First-principles data

crystal & symmetry & system & experimental value & functional & remark & result \\
\hline
SnVS2Se2 & P3m1 & - & - & PBEsol & - & total magnetic moment per atom 0.17 Bohr magnetons per atom \\
Pt & Fm-3m & - & density 21.4 g/cm³ (cubic) & LDA & doubtful & calculated density 22.02 g/cm^3; avg. NN distance rNN 2.750 Å; Pt-site bond length averaged over the 12 nearest neighbours 2.750 Å \\
Al6Cu2NiMn3 & P2/m & external pressure of 4.5 GPa & - & PBE & - & atomic volume 12.6 Å3/atom \\
BiSb3Se3Te3 & R3m & - & - & MACE-MPA-0+D3(BJ) (machine-learned potential) & - & formation energy per atom -0.25 eV per atom \\